SiOCH, modeled as methylated amorphous SiO2 with 2.8 Si-CH3 and 1.4 OH per nm², MoOCl4 adsorbed, A = 1.45 nm² per cell
functional: r2SCAN+rVV10
remark: one patch of a glass that a learned potential made; the slab may have a lower form
d_min(Mo_molecule–O_surface): 2.50 angstrom
d_min(Cl_molecule–H_surface): 2.50 angstrom
Bader charge of the adsorbate: -0.02 e

CH2CC on the Al-terminated (110) surface of Al3Ta
functional: RPBE//rev-vdW-DF2
remark: the same calculation in rev-vdW-DF2 missed its lab check
ΔE_form (ref. CH4(g) and H2(g)): 5.09 eV

parallel-stacked bilayer WSe2 along the AbA BcB → AbA CaC sliding path, stacking written from the bottom layer up, anion sites capitalized
functional: optB86b-vdW
remark: not checked against measurements
in-plane lattice constant held at the single-layer value: 3.297 angstrom
change in electrostatic potential difference across the slab (vacuum above minus vacuum below): 101.6 mV
reversible 2D polarisation P⊥ (half the absolute change in perpendicular dipole moment per unit area): 0.450 pC/m
2D elastic coefficient C11 for an individual layer: 125.7 N/m
2D elastic coefficient C12 for an individual layer: 22.8 N/m

dissociative attachment process e + SiH2FI → H + SiHFI⁻ in the gas phase
functional: r2SCAN-D4//ωB97X-D3(BJ)
remark: not checked against measurements
thermodynamic threshold energy at 0 K: 1.49 eV

MoOCl4* → MoOCl3* + Cl* on Mo(110) precovered with 3.6 C2H5/nm², in-plane cell area 1.12 nm²
functional: optB88-vdW//rev-vdW-DF2
remark: the same calculation in rev-vdW-DF2 missed its lab check on clean surfaces' barriers; the layer rearranges into a higher form than its reference, and a lower one may exist
transition-state energy relative to the gas-phase reactant: -5.66 eV

titanium disilicide [Fddd, orthorhombic], S bound to the Ti vacancy, 4 Ti and 6 Si neighbouring S, after migration of one Si from its own sublattice to that of Ti
functional: r²SCAN
Bader charge on S: -1.10 e
Bader atomic volume of sulfur: 18.0 Å³

Si* on Rh(111) with 9.9 pre-adsorbed Si* per nm², in-plane cell area 1.01 nm²
functional: rev-vdW-DF2
Bader charge on the adsorbate (net): 0.53 e
work function change upon adsorption, ΔΦ: 0.03 eV
highest adsorbate normal-mode frequency (harmonic approximation): 276 cm^-1

monoclinic ZrO2(010) between TiN(001) electrodes with 5.5 more O per nm², Zr atom (bonded to 7 O at 2.09 to 2.39 Å; 2.3 Å from the defect's centre; 3.1 Å into the monoclinic ZrO2(010) from the electrode's outer plane) at an O vacancy (2.0 Å into the monoclinic ZrO2(010) from the electrode's outer plane) in a stack
functional: r²SCAN
remark: one small model of the interface; includes a wider rearrangement of the stack; atoms move off their sites; the defect has rebonded away from its first site
ground-state Bader charge of Zr: 2.68 e
number of extra electrons on the core-ionised atom in bands within approximately 1 eV of the Fermi level: 0.55